Calculated properties

Formula & Symmetry & System & Theory & Remark & Result \\
\hline
Si0.5Ge0.5(100)-(2×1) slab with every dimer atom bonded to a single Cl & - & etch step (*Si)SiCl3 + Cl(g) → *Si• + SiCl4(g) (Cl• breaking the last Si-Si back bond; once the site has reacted with 2 Cl2), Si site starting with three Si–Cl bonds (2.05, 2.06, 2.06 Å) and one Si–Si bond (2.46 Å), 1.22 nm² periodic cell & HSE06-D3(BJ)//r2SCAN+rVV10 with a CCSD(T) cluster correction & this method missed its lab check on barriers; includes the strain of a crowded layer; one random arrangement of the alloy; semilocal DFT tends to lower or remove radicals' barriers & E(TS) − E(adsorbed state) 0.72 eV \\
non-polar orthorhombic (Pbcn) HfO2 with Ho on 6.25% of the cation sites and compensating vacancies on 1.56% of the O sites & - & stress-free, one quasi-random Hf30Ho2O63 cell & DFT (PBEsol) & not checked against measurements & shortest pseudocubic lattice parameter 4.952 Å; intermediate pseudocubic lattice constant 5.202 Å; length of the longest pseudocubic cell edge 5.667 Å \\
α-cristobalite SiO2(101) with 4.9 single silanols per nm² & - & O atom (in C5H14OSbSiTe; bonded to C and Sb; accepting an H bond from O) of the adsorbed product of the step O-Sb(OEt)2* + Te(SiMe3)2 → O-Sb(OEt)(Te(SiMe3))* + SiMe3(OEt) (earlier: Sb(OEt)3 binds at O-H and loses OEt as EtOH), coverage 0.61 per nm² & HSE06 ΔSCF on r2SCAN+rVV10 geometries & not checked against measurements; the product may have lower forms; less sure, as electrons probably drifted into a level that the hole pulls down & core-level O 1s binding-energy shift (relative to O bonded to C and Sb in gaseous Sb(OEt)3) 0.18 eV \\
interstitial B atom at the NiAl(110) / N-terminated wz-AlN(000-1) coincidence heterointerface & - & area per solute 0.93 nm², supercell with 8:11 surface cells, rotation angle 12.4°, in-plane strains in AlN of 3.7% and -2.7% & RPBE & the same calculation in r2SCAN missed its lab check; an idealized interface, with no sites tried inside the AlN; the fracture surfaces are metastable; the conductor would break within itself first & change in Griffith work of interfacial separation per solute atom (Rice-Wang, negative if embrittling), solute on the NiAl fracture surface -0.12 eV \\
elementary step Al(hfac)(CH3)2* → Al(CH3)2* + hfac* on a Rh(211) slab & - & hfac: hexafluoroacetylacetonate & r2SCAN+rVV10//rev-vdW-DF2 & this method puts whole depositions too far uphill; the slab's lower magnetic state isn't used & ΔE_r (each adsorbed species calculated separately) 0.14 eV \\
interfacial Mn at coincident Rh(111)/w-AlN(000-1) (N-terminated) & - & area per solute 0.75 nm², supercell with 4:3 surface cells, rotation angle 30°, in-plane strains in AlN of -0.1% and -0.1% & r2SCAN meta-GGA & this method missed its lab check; an idealized interface, with no sites tried inside the AlN; includes a transfer of charge that parted faces wouldn't have & change in Griffith work of interfacial separation per solute atom (Rice-Wang, negative if embrittling), solute on the AlN fracture surface -1.11 eV; change in interfacial work of separation ΔW_sep per area, solute on the AlN side after fracture -0.24 J/m^2 \\
Al2SbAs & P-4m2 & P_i center, atomically ordered alloy & DD-RSH-CAM & a lower state may be missing; this method missed its lab check on levels & emission FWHM at 300 K for hole capture in charge state -1 0.29 eV \\
the reaction Ni(iPr-amd)2(g) + 1/2 [Al(N(CH3)2)3]2(g) → NiAl(s) + 2 CH3CH(CH3)NC(CH3)NC(CH3)CH3(g) + 3/2 HN(CH3)2(g) + 3/2 CH3NCH2(g) + H2(g) & - & iPr-amd: N,N'-diisopropylacetamidinate & ωB97M-V with measured sublimation enthalpies and rev-vdW-DF2's formation energy of the solid & this method missed its lab check & 298 K reaction enthalpy 2.97 eV \\
cubic Y2O3 & - & Zr_Y center, at the Y site with 6 O neighbors (average distance 2.28 Å), spin moment 1 μB in the 0 charge state and 0 μB in the -1 charge state, with the -1 charge state in a metastable structure & r2SCAN meta-GGA & such values missed their lab check & relaxation energy in charge state 0, from the equilibrium geometry of charge state -1 0.96 eV; HR factor, q = 0, starting at the q = -1 geometry 28; effective harmonic phonon energy of the q = 0 potential energy curve in the 0/-1 configuration coordinate diagram 28 meV; effective harmonic phonon energy of the q = -1 potential energy curve in the 0/-1 configuration coordinate diagram 29 meV \\
Si32C16O48H32 supercell representing OSG (SiCOH) with one CH2 bridge per three oxygen bridges & - & reaction Si-C + H2S → Si-SH + H-C of one molecule with one Si-C bond, for one representative 1.86 Å Si–C bond, attacked Si coordinated by 2 O and 2 C, leaving C by 2 H and 2 Si, at 107°, 110° and 115° to the breaking bond & r2SCAN+rVV10 & the glass is a bond-switching model & ZPE(pre-reaction complex) − ZPE(free molecule) − ZPE(empty glass) 0.06 eV; zero-point energy (ZPE) contribution to the transition state energy, referenced to the isolated molecule and the empty glass 0.03 eV; ZPE correction to the reaction energy (from the gas-phase molecule and pristine glass) 0.18 eV \\
shorted Hf0.5Zr0.5O2 FeCAP (Pca21 phase, (001) orientation) with RuAl(110) on both sides & - & 8 cation planes thick, ordered alloy, CsCl-type RuAl strained to fit the film, abrupt single-domain model, polarization counted from cubic fluorite, with 1/2 H added for each outermost cation at its top interface, at the bottom electrode & spin-polarized r2SCAN+rVV10 on geometries relaxed without spin & the same calculation in r2SCAN+rVV10 missed its lab check; includes any change in the interface's bonding & electron barrier change ΔΦ_n upon polarization switching (away from the electrode minus toward it) -0.06 eV \\
O vacancy near the Si(001)/SiO2 boundary (model no. 3) & - & 5.7 Å into the amorphous SiO2 from interface 1, total charge 0, reaction: Si-Si + NH3 → Si-NH2 + H-Si & r2SCAN + transition-state theory with a kT/h prefactor & one path at one site in one model; an end point may not be fully relaxed; may include a change elsewhere in the stack; more than one step, with one saddle converged; not checked against measurements & log10 of the backward rate constant in s⁻¹, including ZPE correction, at 125 °C -16.5; log10 of the backward rate constant in s⁻¹, including ZPE correction, at 400 °C -4.2 \\
4H-SiC & P63mc & interstitial Ni, 4H polytype, charge +1, 1 unpaired electron & DFT (PBEsol) & rough, as its electronic state depends on the k-points & d_NN(Ni–C) 1.92 Å; Ni–C distance to the 2nd nearest C atom 1.95 Å; 3rd shortest Ni–C interatomic distance 1.97 Å; interatomic distance r(Ni–C) to the 4th closest C atom 2.02 Å; d_NN(Ni–Si) 2.23 Å; Ni–Si distance to the 2nd nearest Si atom 2.26 Å \\
AlN(0001) with 75% F coverage relative to the top-layer Al sites & - & surface Al atom (bonded to 3 N, and to F of the adsorbate; 1.8 Å below the adsorbate-free surface's top heavy atom; one of 2 alike) beside intact adsorbed WF6, adsorption density 1.00 nm⁻² & PBEsol ΔSCF on r2SCAN+rVV10 geometries & its lab check passed, but had no case like this; the slab has an unscreened polarization field; the slab's own field lowers the top's lines by roughly 0.55 eV against the substrate's; its calibration, in a metal, may not carry over; a bond of the surface opens & E_B(Al 2p3/2) (adsorbate-free surface E_vac = 0, calibrated to one experimental line) 80.34 eV \\
hydrogenated amorphous carbon with 36 atomic percent hydrogen (simulated as C96H54) & - & reaction C=C + HCl → C(Cl)-CH of one molecule with one C=C bond, at one 1.34 Å bond picked for a low transition state, with the attacked C bonded to 3 C, and the double bond's other C to 1 H and 2 C at angles of 110° and 126° to the bond & r2SCAN+rVV10 & the glass is a bond-switching model & ZPE(pre-reaction complex) − ZPE(free molecule) − ZPE(empty glass) 0.05 eV; ZPE correction to the reaction energy (from the gas-phase molecule and pristine glass) 0.17 eV \\
In on Al's site near the interface of Al2O3 on As-terminated In0.5Ga0.5As(001) & - & 0.4 Å from the upper As-terminated (001) face of In0.5Ga0.5As, interface 1, into amorphous Al2O3, 4 O bonded & HISS & one site in one model; shallow levels aren't counted; includes a wider rearrangement of the stack & equilibrium charge state with E_F = E_VBM of In0.5Ga0.5As 0.00 e; lowest-energy charge state with the Fermi level at the In0.5Ga0.5As CBM -2 e \\